## m-hafnium(IV) oxide, complex formed by a Lu atom occupying a Hf lattice site and a Li interstitial
hybrid DFT (HSE06) results
remark: some electrons of Lu_Hf–Li_i(-1) may be the host's own
μ_spin(q = -1): 1 μ_B